Cd replacing Sb (CdSb) (next to 6 Te) in GeSb2STe3 (R3m) (1 in every 8 substituted) was studied in SevenNet-0 (machine-learned potential) (remark: doubtful: it includes the strain energy of another functional's geometry), where its ΔE_sub equals -0.40 eV.
Within PET-MAD-S 1.6 (machine-learned potential), In replacing Al (InAl) in AlAu4 (R-3m) (1 in every 7 substituted) is found to have a ΔE_sub of 0.85 eV.
Within LDA, Bi replacing Zn (BiZn) in ordered Mg0.5Zn0.5O (R-3m) (1 in every 8 substituted) (remark: doubtful: it includes the strain energy of another functional's geometry) is found to have a ΔE_sub of 4.81 eV.
O substituting for N (next to 3 Ge and 1 Sn) in SnGe2N4 (Imma) (1 in 16) was studied in PBEsol (remark: doubtful), where its ΔE_sub equals -1.92 eV.
Cl substituting for O (next to 1 Si and 2 Ti) in TiSiO4 (Cmmm) (1 in 16) was studied in PBEsol (remark: doubtful), where its ΔE_sub equals 4.28 eV.
N replacing C (NC) (site 1 of 2) in MoHfC (P31m) (1 in every 9 substituted) was studied in PET-OMat-S (machine-learned potential), where its ΔE_sub equals -1.41 eV.
Sn replacing Bi (SnBi) in rhombohedral double perovskite TaBiBa2O6 (1 in every 4 substituted) was studied in PET-OMat-S (machine-learned potential), where its ΔE_sub equals -0.01 eV.
Within BLYP, Y replacing Sc (YSc) (site 1 of 2) in GaIn3Sc2N6 (P4mm) (1 in every 8 substituted) (remark: doubtful: it includes the strain energy of another functional's geometry) is found to have a ΔE_sub of 0.20 eV.
Ge replacing Sb (GeSb) in rhombohedral antimony triiodide (-0.5% (0001) epitaxial strain, dopant fraction 1/8) was studied in PET-OMat-S+D3(BJ) (machine-learned potential), where its ΔE_sub equals 0.21 eV.
Within MACE-MPA-0 (machine-learned potential), Y replacing Ca (YCa) in orthorhombic calcium hydride (1 in every 8 substituted) is found to have a ΔE_sub of 0.11 eV.
Y replacing Lu (YLu) in MnCoLuSi2 (I-4m2) (1 in every 5 substituted) was studied in PBE, where its ΔE_sub equals -0.13 eV.
Se replacing P (SeP) in cubic aluminum phosphide (1 in every 27 substituted) was studied in rSCAN (remark: doubtful: it includes the strain energy of another functional's geometry), where its ΔE_sub equals 0.57 eV.
As substituting for S in Hf2SSeTe2 (P3m1) (1 in 4) was studied in PET-OMat-S (machine-learned potential) (remark: doubtful: it includes the strain energy of another functional's geometry), where its ΔE_sub equals 1.86 eV.
Within r²SCAN+D3(BJ), Al substituting for Mo (site 2 of 4) in Mo4SSe7 (P3m1) (1 in 12) is found to have a ΔE_sub of 2.83 eV.
Within r2SCAN, Cl replacing C (ClC) (site 5 of 5) in ZrHfAl4C5 (Cm) (1 in every 15 substituted) is found to have a ΔE_sub of -0.48 eV.
Within r²SCAN+D3(BJ)-ATM, In replacing Ga (InGa) in ordered Ga0.4Al0.6 (C2/m) (1 in every 12 substituted) (remark: doubtful: it includes the strain energy of another functional's geometry) is found to have a ΔE_sub of 0.47 eV.